First-principles data

hexagonal CdS, (0001)-plane biaxial strain: +0.75% | PBE | lattice constant a: 4.235 Å | c: 6.794 Å | density ρ: 4.547 g/cm3 | mean NN distance: 2.578 Å | minimum distance from S to its nearest neighbors: 2.578 Å | distance from S to its farthest first-shell neighbor: 2.580 Å [experiment: unstrained CdS (greenockite, hexagonal, P63mc): density = 4.82 g/cm³; unstrained CdS (wurtzite, P63mc): a = 4.135, c = 6.712 Å (298 K, X-ray diffraction)]